With r2SCAN+U, we obtain for Ni<sub>11</sub>NbO<sub>8</sub>(BO<sub>3</sub>)<sub>4</sub> (space group Pmc2<sub>1</sub>) an average volume per atom of 9.4 Å3/atom.

With HSE06 hybrid DFT, we obtain for K<sub>2</sub>AlHF<sub>4</sub> (space group P4/mmm) an average volume per atom of 16.1 Å3/atom.

Calculations on Ni<sub>14</sub>AlSi (space group P4/mmm) with r2SCAN meta-GGA yield an average volume per atom of 10.6 Å3/atom.

With r2SCAN meta-GGA, we obtain for La<sub>2</sub>ZnO<sub>2</sub> (space group I4/mmm) an average volume per atom of 21.9 Å3/atom.